DFT results

| formula | symmetry | theory | remark | result |
|---|---|---|---|---|
| CsCaDyBr<sub>6</sub> | P-31c | hybrid DFT (HSE06) | 4f levels left out | computed smallest direct gap 6.00 eV |
| Ba<sub>2</sub>FeAs<sub>2</sub> | Ibam | hybrid DFT (HSE06) | - | computed smallest direct gap 0.46 eV |
| Cs3LaTb2Te6 | C2/m | r2SCAN+rVV10 | 4f levels left out | computed smallest direct gap 2.12 eV; computed E<sub>gap</sub> with SO coupling 1.37 eV; computed E<sub>g</sub>^dir (with SOC) 1.99 eV |
| Ga<sub>2</sub>I<sub>3</sub> | P2<sub>1</sub>/c | hybrid DFT (HSE06) | - | computed smallest direct gap 3.05 eV; computed E<sub>gap</sub> with SO coupling 2.93 eV; computed E<sub>g</sub>^dir (with SOC) 2.97 eV |
| C4H14N2O10Te2V2 | P21/c | hybrid DFT (HSE06) | - | computed smallest direct gap 4.34 eV; computed E<sub>gap</sub> with SO coupling 4.29 eV |
| BaBiF<sub>5</sub> | Pbcm | DFT (r2SCAN) | - | computed smallest direct gap 6.04 eV; computed E<sub>gap</sub> with SO coupling 5.38 eV |
| GaVSe<sub>3</sub> | Pnma | hybrid DFT (HSE06) | - | computed smallest direct gap 1.00 eV |
| K<sub>2</sub>NaBiO<sub>4</sub> | I-4 | hybrid DFT (HSE06) | - | computed smallest direct gap 3.21 eV; computed E<sub>gap</sub> with SO coupling 3.23 eV; computed E<sub>g</sub>^dir (with SOC) 3.23 eV |
| MgCd2S3 | Cmc21 | hybrid DFT (HSE06) | - | computed smallest direct gap 2.94 eV; computed E<sub>gap</sub> with SO coupling 2.92 eV |
| Cs<sub>2</sub>VCl<sub>4</sub>F<sub>2</sub> | C2/m | hybrid DFT (HSE06) | - | computed smallest direct gap 3.06 eV |
| C<sub>12</sub>H<sub>28</sub>B<sub>10</sub>Si<sub>2</sub> | C2/m | hybrid DFT (HSE06) | - | computed smallest direct gap 5.41 eV; computed E<sub>gap</sub> with SO coupling 5.41 eV |
| HgZn<sub>2</sub>NpO<sub>6</sub> | P-1 | hybrid DFT (HSE06) | - | computed smallest direct gap 3.62 eV |
| CeRuS3 | Pnma | hybrid DFT (HSE06) | - | computed smallest direct gap 1.14 eV; computed E<sub>gap</sub> with SO coupling 0.97 eV |
| RbLiPa<sub>2</sub>S<sub>5</sub> | I4/mcm | hybrid DFT (HSE06) | - | computed smallest direct gap 0.83 eV |
| Ba<sub>2</sub>LaMoO<sub>6</sub> | C2/m | hybrid DFT (HSE06) | - | computed smallest direct gap 1.44 eV |
| CsPaOSe<sub>2</sub> | P2<sub>1</sub>/m | hybrid DFT (HSE06) | - | computed smallest direct gap 3.08 eV; computed E<sub>gap</sub> with SO coupling 3.00 eV; computed E<sub>g</sub>^dir (with SOC) 3.03 eV |
| Ho3NTe3 | P21/c | hybrid DFT (HSE06) | 4f levels left out | computed smallest direct gap 1.78 eV; computed E<sub>gap</sub> with SO coupling 1.55 eV; computed E<sub>g</sub>^dir (with SOC) 1.60 eV |
| K<sub>4</sub>Na<sub>2</sub>TeO<sub>6</sub> | P2<sub>1</sub>/c | hybrid DFT (HSE06) | - | computed smallest direct gap 4.14 eV; computed E<sub>gap</sub> with SO coupling 4.15 eV; computed E<sub>g</sub>^dir (with SOC) 4.15 eV |
| Ac1 Ge1 Mn1 O5 | C2/c | hybrid DFT (HSE06) | - | computed smallest direct gap 3.91 eV; computed E<sub>gap</sub> with SO coupling 3.60 eV |
| CaMg5As4 | P-3m1 | hybrid DFT (HSE06) | - | computed smallest direct gap 1.99 eV; computed E<sub>gap</sub> with SO coupling 1.63 eV |
| TlLuBeS3 | Cmcm | hybrid DFT (HSE06) | - | computed smallest direct gap 3.31 eV; computed E<sub>gap</sub> with SO coupling 2.74 eV; computed E<sub>g</sub>^dir (with SOC) 3.29 eV |
| K2MnU3O12 | R-3m | r2SCAN+U | - | computed smallest direct gap 2.14 eV; computed E<sub>gap</sub> with SO coupling 1.63 eV |
| Tl2HgPuCl6 | R3 | hybrid DFT (HSE06) | - | computed smallest direct gap 1.70 eV |
| C7H15N3O5 | P21 | hybrid DFT (HSE06) | - | computed smallest direct gap 6.64 eV; computed E<sub>gap</sub> with SO coupling 6.64 eV |